First-principles data

compound, system, theory, remark, apparent barrier (transition state vs. separated reactants) [eV], ΔE_rxn (separated reactants → adsorbed products) [eV], reaction energy from the separated reactants to the separated products [eV]
"methylated amorphous SiO2 as a model for SiOCH, with 2.8 Si–CH3 nm⁻² and 1.4 OH nm⁻²", "reaction O-[C4H12NSi]* + MoCl5 → O-MoCl4* + [C4H12NSi]Cl at a full inhibitor layer of bis(dimethylamino)dimethylsilane (bound by SiMe2(NMe2)2 + H* → SiC4H12N* + C2H7N; 0.7 per nm²), 1.45 nm² cell", r2SCAN+rVV10, not checked against measurements; one patch of a glass that a learned potential made; the slab may have a lower form, 2.00, -0.61, 0.08